Within PET-OMat-S (machine-learned potential), Pb5SnS4Se2 [P-3m1] is found to have an elastic tensor component C44 of 39.96 GPa, a VRH Poisson's ratio of 0.279, an isotropic aggregate V_P of 3.378 km/s, a shear sound speed (polycrystalline) of 1.870 km/s and a θ_D from elastic constants of 205.1 K.
CuAg3Al3 [#146] was studied in EAM (force field), where its elastic tensor component C44 equals 32.44 GPa, its highest Γ-point phonon frequency of the simulation cell equals 266.9 cm-1, its excess enthalpy over a mechanical mixture of R3 Ag4Al3 and R3 Cu4Al3 equals 4.806 meV per atom, its VRH Poisson's ratio equals 0.363, its isotropic aggregate V_P equals 4.942 km/s and its shear sound speed (polycrystalline) equals 2.293 km/s.